bare W(110) slab, reaction MoOCl4 → MoOCl3* + Cl* at a full inhibitor layer of aniline (bound by aniline → C6H6N* + ½ H2; 2.7 per nm²), less one molecule per cell,, 1.48 nm² supercell by optB88-vdW//r²SCAN+rVV10 (remark: not checked against measurements; from a constrained structure, not a true saddle) → ΔE‡ relative to the separated reactants -5.02 eV, activation energy Ea referenced to the adsorbed state 0.49 eV
β-Si3N4(0001) with 6.0 OH and 6.0 NH per nm², carrying the product of O-H* + Ru(acac)2(CO)2 → O-Ru(acac)(CO)2* + Hacac, reaction Ru(acac)(CO)2* + H2 → RuH(CO)2* + Hacac, 1.50 nm² supercell by r²SCAN+rVV10 (remark: the precursor's own reaction is doubtful; the slab has a lower form) → Ru–H bond length of the newly formed bond in the product 1.54 Å
methylated amorphous SiO2 (a model of SiOCH), with 2.8 Si-CH3 and 1.4 OH per nm², carrying the product of O-H* + Mo(NMe2)4 → O-Mo(NMe2)3* + HNMe2, reaction Mo(NMe2)3* + H2 → MoH(NMe2)2* + HNMe2, 10 Pa gas pressure, 1.45 nm² cell by transition-state theory on rev-vdW-DF2//r²SCAN+rVV10 (remark: not checked against measurements; one patch of a glass that a learned potential made; the reference surface isn't in its lowest form; the reference surface relaxed to a lower form; the slab may have a lower form) → log10 of the reaction probability per surface collision at 250 °C -13.4
amorphous HfO2 with 6.7 OH per 100 Å² of surface, reaction HfCl4 → HfCl3* + Cl* at a full inhibitor layer of butyl(dimethylamino)dimethylsilane (bound by SiMe2(nBu)(NMe2) + H* → SiC6H15* + C2H7N; 2.5 per nm²), less one molecule per cell,, 10 Pa gas pressure, 1.19 nm² cell by transition-state theory on r²SCAN+rVV10 (remark: not checked against measurements; an unconfirmed saddle; one patch of a glass that a learned potential made; the product can fall back, so it assumes a further step that takes 1 s; with estimated vibrations) → log10 of the net rate per site in s⁻¹ at 150 °C, ignoring competing reactions -6.4, log10 of the net rate per site in s⁻¹ at 250 °C, ignoring competing reactions -4.9, log10 of the net rate per site in s⁻¹ at 350 °C, ignoring competing reactions -4.5
bare Ru(0001) slab, reaction CH3O3S* + H2O → MeSO3H + OH* at a full inhibitor layer of methanesulfonic acid (bound by MeSO3H → CH3SO3* + ½ H2; 5.7 per nm²), 10 Pa gas pressure, 1.57 nm² cell by transition-state theory on rev-vdW-DF2//r²SCAN+rVV10 (remark: r2SCAN+rVV10 missed its lab check on layers' densities and losses; the loss may only thin the layer; the reference surface relaxed to a lower form; the top comes before the co-reactant splits) → log10 of the net rate per site in s⁻¹ at 150 °C, ignoring competing reactions -26.8, log10 of the net rate per site in s⁻¹ at 250 °C, ignoring competing reactions -21.6, log10 of the net rate per site in s⁻¹ at 350 °C, ignoring competing reactions -18.0, log10 of the net rate per site in s⁻¹ at 450 °C, ignoring competing reactions -15.5
bare Mo(110) slab, reaction MoCl5 → MoCl4* + Cl* at a full inhibitor layer of hexanethiol (bound by HexSH → C6H13S* + ½ H2; 5.9 per nm²), 10 Pa gas pressure, 1.54 nm² cell by transition-state theory on optB88-vdW//r²SCAN+rVV10 (remark: not checked against measurements; each molecule is taken to wait as the bound ion; from a constrained structure, not a true saddle; its electronic state is in doubt; the adsorbed precursor is ionized, so this holds only at about one per cell; the inhibitors move aside, over an unknown barrier; the product can fall back, so it assumes a further step that takes 1 s; the top may be a constrained point on the way into the layer; with estimated vibrations) → log10 of the net rate per site in s⁻¹ at 250 °C, ignoring competing reactions -16.0, log10 of the net rate per site in s⁻¹ at 400 °C, ignoring competing reactions -12.7, log10 of the net rate per site in s⁻¹ at 550 °C, ignoring competing reactions -11.9
bare Cu(111), reaction AlH3(NMe3) → AlH2(NMe3)* + H* (AlH3(NMe3) = trihydrido(trimethylamine)aluminium) at a full inhibitor layer of aniline (bound by aniline → C6H6N* + ½ H2; 5.4 per nm²), 1.48 nm² cell, gas at 10 Pa by transition-state theory on r²SCAN+rVV10 (remark: not checked against measurements; a lower path may exist; from a constrained structure, not a true saddle; with estimated vibrations) → log10(A / s⁻¹) for the reaction from the adsorbed state at 250 °C 12.3, log10 of the forward rate constant from the adsorbed state (s⁻¹) at 250 °C -25.6
amorphous Al2O3 with 7.2 OH per 100 Å² of surface, reaction O-[C4H12NSi]* + MoO2(acac)2 → O-MoO(acac)2(O[C4H12NSi])* (MoO2(acac)2 = bis(acetylacetonato)dioxomolybdenum) at a full inhibitor layer of bis(dimethylamino)dimethylsilane (bound by SiMe2(NMe2)2 + H* → SiC4H12N* + C2H7N; 1.8 per nm²), 10 Pa gas pressure, 1.11 nm² cell by transition-state theory on HSE06-D3(BJ)//r²SCAN+rVV10 (remark: not checked against measurements; crowded by its periodic images; one patch of a glass that a learned potential made; the slab has a lower form; with estimated vibrations) → log10 of the forward rate constant from the adsorbed state (s⁻¹) at 250 °C -18.7
clean (100)-oriented TiN surface, (dimethylamino)dimethyl(octyl)silane adsorbed, 1.78 nm² supercell by r²SCAN+rVV10 (remark: crowded by its periodic images) → d(N_ads–Ti_surf), shortest 2.55 Å, maximum relative elongation of the molecule's Si–N bonds on adsorption 4 %, net Bader charge of the adsorbed molecule -0.13 e
disordered RuO2 layer on Ru(0001), with 3.8 OH per nm² (a model of ruthenium's native oxide), reaction hexyne → C6H10* (in which its C bonds to the surface's O; hexyne = 3-hexyne), 10 Pa gas pressure, 1.57 nm² cell by transition-state theory on r²SCAN+rVV10 (remark: this method missed its lab check on sticking probabilities; one patch of a glass that a learned potential made; with estimated vibrations) → log10 of the net rate per site in s⁻¹ at 150 °C, ignoring competing reactions -0.2, log10 of the net rate per site in s⁻¹ at 250 °C, ignoring competing reactions 0.6, log10 of the net rate per site in s⁻¹ at 350 °C, ignoring competing reactions 0.4, log10 of the net rate per site in s⁻¹ at 450 °C, ignoring competing reactions 0.2
a-WO3:OH (4.1 nm⁻², W native-oxide model) after MoOF4 chemisorption, O-H* + MoOF4 → O-MoOF3* + HF, reaction MoOF3* + H2 → MoHF3(OH)*, 10 Pa gas pressure, 1.46 nm² cell by transition-state theory on r²SCAN+rVV10 (remark: not checked against measurements; from a constrained structure, not a true saddle; one patch of a glass that a learned potential made; the precursor's own reaction is doubtful; the product can fall back, so it assumes a further step that takes 1 s; with estimated vibrations) → log10 of the net rate per site in s⁻¹ at 150 °C, ignoring competing reactions -22.0, log10 of the net rate per site in s⁻¹ at 250 °C, ignoring competing reactions -20.0, log10 of the net rate per site in s⁻¹ at 350 °C, ignoring competing reactions -18.6, log10 of the net rate per site in s⁻¹ at 450 °C, ignoring competing reactions -17.6
bare Pt(111) slab, reaction [C4H9O3P]H* + MoCl5 → [C4H9O3P]MoCl4* + HCl at a full inhibitor layer of butylphosphonic acid (bound by BuPO3H2 → PC4H10O3* + ½ H2; 4.8 per nm²), 10 Pa gas pressure, 1.67 nm² cell by transition-state theory on rev-vdW-DF2//r²SCAN+rVV10 (remark: not checked against measurements; a chelated product may be lower; from a constrained structure, not a true saddle; the products lie above the transition state; with estimated vibrations) → log10 of the net rate per site in s⁻¹ at 250 °C, ignoring competing reactions -3.3, log10 of the net rate per site in s⁻¹ at 400 °C, ignoring competing reactions -2.3, log10 of the net rate per site in s⁻¹ at 550 °C, ignoring competing reactions -1.6
hydroxylated wurtzite ZnO(0001) (5.6 bridging OH/nm²), tetrakis(dimethylamido)hafnium adsorbed on a full inhibitor layer of aniline (bound by aniline + OH* → C6H6N* + H2O; 4.9 per nm²), less one molecule per cell,, 10 Pa gas pressure, 1.44 nm² cell by transition-state theory on r²SCAN+rVV10 (remark: not checked against measurements; the polar slab has an unscreened field; with estimated vibrations) → base-10 logarithm of the equilibrium fractional coverage of the intact adsorbate at 250 °C, without reactions -9.4
bare NiSi(010) slab cut from the Pnma cell with b as its shortest edge, tetrakis(ethylmethylamido)hafnium adsorbed, 2.26 nm² supercell by r²SCAN+rVV10 (remark: the slab has a lower form) → d(N_ads–Si_surf), shortest 1.90 Å, d(N_ads–Ni_surf), shortest 2.05 Å, maximum relative elongation of the molecule's Hf–N bonds on adsorption 10 %, net Bader charge of the adsorbed molecule -0.33 e
bare W-terminated (0001) surface of WC, reaction Ru(tmm)(CO)3 → Ru(tmm)(CO)2* + CO* (Ru(tmm)(CO)3 = tricarbonyl(trimethylenemethane)ruthenium) at a full inhibitor layer of aniline (bound by aniline → C6H6N* + ½ H2; 3.4 per nm²), less one molecule per cell,, 10 Pa gas pressure, 0.88 nm² cell by transition-state theory on r²SCAN+rVV10 (remark: not checked against measurements; a higher saddle may lie on the way; a spectator ligand has slipped on or left its metal; the layer has a lower form; the product can fall back, so it assumes a further step that takes 1 s; with estimated vibrations) → log10 of the net rate per site in s⁻¹ at 150 °C, ignoring competing reactions 3.0, log10 of the net rate per site in s⁻¹ at 250 °C, ignoring competing reactions 2.5, log10 of the net rate per site in s⁻¹ at 350 °C, ignoring competing reactions 1.7
a-Ta2O5 (4.7 OH nm⁻²) bearing Mo(cht)(CO)2* from Mo(cht)(CO)3 → Mo(cht)(CO)2* + CO, reaction Mo(cht)(CO)2* + H2 → Mo(cht)(CO)2(H2) (which leaves the surface), 10 Pa gas pressure, 1.27 nm² cell by transition-state theory on HSE06-D3(BJ)//r²SCAN+rVV10 (remark: not checked against measurements; one patch of a glass that a learned potential made; the slab has a lower form) → log10 of the net rate per site in s⁻¹ at 150 °C, ignoring competing reactions -8.2, log10 of the net rate per site in s⁻¹ at 250 °C, ignoring competing reactions -4.8, log10 of the net rate per site in s⁻¹ at 350 °C, ignoring competing reactions -2.7, log10 of the net rate per site in s⁻¹ at 450 °C, ignoring competing reactions -1.5